formula  symmetry  system  measured  method  remark  result
monoclinic TlAuI<sub>4</sub>  P2<sub>1</sub>/c, No. 14  atomically thin sheet, 1-layer-thick film  -  HSEsol  -  ionization energy 6.64 eV
(111)-oriented fluorite-type barium chloride surface  -  t<sub>film</sub> = 8.4 Å  -  DFT-LDA  -  surface energy γ 0.27 J/m2
LaPt5  P6/mmm  -  -  DFT (PBE)  -  density of states within about 0.4 eV of the Fermi energy 0.652 states/eV per atom
tetragonal AlNaGe  P4/nmm, No. 129  neutral Ge vacancy, 24 atoms per supercell, pure elements as reference  -  DFT (PBEsol)  doubtful: it includes the strain energy of another functional's geometry  ΔE<sub>f</sub> 1.50 eV
rock-salt BaS  Fm-3m  -  band gap = 3.8 eV (rock salt)  DFT (PBE)  -  calculated largest gap near E<sub>F</sub> 2.232 eV; calculated gap between the highest occupied and lowest unoccupied levels 2.232 eV
Sb2As2Se3Te3  Cm  -  -  PBE+D3(BJ)  -  a-axis lattice constant 6.971 Å; unit-cell edge length b 4.025 Å; unit cell dimension c 19.09 Å
monoclinic TaHfSi<sub>4</sub>  P2<sub>1</sub>/m, No. 11  -  -  PET-MAD-S 1.6 (machine-learned potential)  -  E<sub>f</sub> -0.44 eV atom⁻¹
cubic mercury telluride (HgTe)  F-43m, No. 216  (110) surface plane, t<sub>film</sub> = 11.7 Å  HgTe (F-43m): electron affinity = 5.5 eV  DFT (PBE)  -  electron affinity 4.53 eV
LaYCo4Au4As4  Pm  -  -  DFT (PBEsol)  -  density ρ 10.99 g cm⁻³; mean nearest-neighbour (NN) spacing 2.496 Å; a-axis lattice constant 7.498 Å; unit-cell edge length b 3.755 Å; unit cell dimension c 8.371 Å; ∠(a, c) of the conventional cell 96.02 deg
tetragonal In<sub>4</sub>N<sub>2</sub>PAs  I-42m, No. 121  neutral antisite P on the As sublattice, 32 atoms/cell  -  r2SCAN meta-GGA  -  avg. 1NN radial relaxation around the defect (+ outward, − inward) -0.056 Å; largest displacement of a host atom 0.056 Å
(100)-oriented orthorhombic CsCNO surface  Pnma, No. 62  t<sub>film</sub> = 7.8 Å  -  DFT (PBEsol)  -  ionization energy 5.71 eV
GeBiSbTe4  R3m  freestanding sheet, 1 layer  -  DFT-LDA  -  electron affinity 4.34 eV
(010)-oriented orthorhombic ZnMg<sub>5</sub>O<sub>6</sub> surface  Cmmm, No. 65  t<sub>film</sub> = 6.3 Å  -  DFT-LDA  -  ionization energy 4.76 eV
(001)-oriented rock-salt indium nitride surface  Fm-3m, No. 225  t<sub>film</sub> = 18.6 Å  -  DFT (PBE)  doubtful: it includes the strain energy of another functional's geometry  surface energy γ 0.67 J/m2
orthorhombic Sn<sub>2</sub>La  Cmmm, No. 65  -  -  DFT (PBEsol)  -  a-axis lattice constant 4.541 Å; unit-cell edge length b 15.59 Å; unit cell dimension c 4.706 Å; density ρ 7.500 g cm⁻³; mean nearest-neighbour (NN) spacing 3.206 Å; shortest nearest-neighbor distance 3.146 Å
half-Heusler TaFeSb  F-43m  (110) surface, 10.5 Å film  -  WC  doubtful: it includes the strain energy of another functional's geometry  surface energy γ 2.41 J/m2
Ga2NP  R3m  S substituting for N, 1 in 7  -  DFT-LDA  -  density of states within about 0.4 eV of the Fermi energy 0.101 states/eV per atom
trigonal ZrHf<sub>2</sub>Se<sub>3</sub>Te<sub>3</sub>  P3m1, No. 156  Ta dopant on a Hf site (site 2 of 2), 1/8 substitution  -  DFT-LDA  doubtful: it includes the strain energy of another functional's geometry  substitutional energy 1.68 eV
(110)-oriented tetragonal CuNiCo surface  I4mm, No. 107  t<sub>film</sub> = 5.3 Å  -  DFT (PBEsol)  -  work function Φ 4.64 eV
cubic ordered Sn<sub>0.25</sub>Si<sub>0.75</sub>C  P-43m, No. 215  Ga dopant on a Sn site, 1/8 substitution  -  revPBE+D3(BJ)  doubtful  net spin magnetic moment per cell 0.933 μB
2H-vanadium ditelluride  -  atomically thin sheet, 4L  -  DFT-LDA  doubtful: it includes the strain energy of another functional's geometry  cleavage energy 0.33 J/m2
yttrium orthoaluminate (YAlO<sub>3</sub>)  -  (11-20) surface slab, thickness ≈ 8 Å, indices referred to the ordered cell  -  DFT (PBEsol)  -  ionization energy 6.50 eV
(10-10)-oriented B4 magnesium selenide surface  -  t<sub>film</sub> = 14.6 Å  -  PBE+D3(BJ)  doubtful: it includes the strain energy of another functional's geometry  surface energy γ 0.59 J/m2
Co3Cu2  Immm  (001) surface, 19.0 Å film  -  vdW-DF-cx  -  total magnetic moment per atom 0.96 μ_B/atom